DFT results

DFT-PBE run on As2Pd2Sr (#139), with the lattice vectors of SrFe2As2 finished: ρ0 × λ (∥ c) = 6.965 10⁻¹⁶ Ω m²
DFT-PBEsol run on cubic perovskite CsCdF3 (Pm-3m) finished: enthalpy of formation = -2.45 eV per atom
DFT-r2SCAN run on AsBi2Ga2In (#8), with the lattice vectors of InAl2AsBi2 finished: density of states within about 0.2 eV of the Fermi energy = 0.050 states/eV per atom
PET-MAD-S 1.6 (machine-learned potential) run on cristobalite-type aluminum phosphate (#82) finished: Voigt–Reuss–Hill shear modulus = 24.58 GPa, polycrystalline Young's modulus (Hill) = 57.45 GPa, C11 = 78.41 GPa, C12 = -15.20 GPa, C13 = 18.34 GPa, C33 = 63.06 GPa; vs measured: AlPO4 (berlinite, P3121): shear modulus 33 GPa (298 K, isotropic average, constant electric field)
DFT-PBE run on C6Ta5Ti (#12), ε_biax = -2.4% in the (001) plane finished: density of states within about 0.4 eV of the Fermi energy = 0.298 states/eV per atom
DFT-PBEsol run on Nb4ZrC2N3 (P-6m2), on the lattice of Nb4VC2N3 finished: mean nearest-neighbour distance = 2.167 angstrom, avg. NN distance at the Zr site (6 neighbors) = 2.286 angstrom
PBE+D3 run on monoclinic InSe (C2/m), +0.75% uniaxial strain along [010] (remark: without LO-TO splitting) finished: highest phonon wavenumber at q = 0 (without LO–TO splitting) = 211 cm-1; vs measured: unstrained InSe (γ (3R), R3m): highest zone-centre phonon 225 cm⁻¹ (single crystal, A1 nonpolar mode, Raman scattering)
TPSS run on ordered AlP0.6As0.4 (#160), uniaxially strained by -1% along [0001] finished: computed minimum direct band gap = 2.341 eV
DFT-r2SCAN run on Pb2GeSi5 (Cmm2), on the lattice of Sn2GeSi5 finished: density of states within about 0.2 eV of the Fermi energy = 0.033 states/eV per atom
DFT-r2SCAN run on Ba2LaCu3O7 (Pmmm), -1% biaxial strain in the (001) plane (remark: doubtful) finished: strain energy per atom = 2.746 meV/atom
DFT-PBEsol run on Cd2GaIn3O8 (#166) finished: electron effective mass = 0.16 m₀
DFT (LDA) run on Cu3Ni3Sn2 (#6) finished: atomic volume = 12.7 A^3/atom
DFT-PBE run on BaCaO6Zr2 (#25) (remark: doubtful) finished: hole effective mass (harmonic mean over directions) = 1.607 m₀
AM05 run on HfSiC2 (P3m1), -1% uniaxial strain along [0001] finished: atomic volume = 12.9 A^3/atom
MACE-MPA-0 (machine-learned potential) run on O10Sn3Ti2 (#136) finished: atomic volume = 11.8 A^3/atom
WC run on PbSSeZn (#156) finished: atomic volume = 28.1 A^3/atom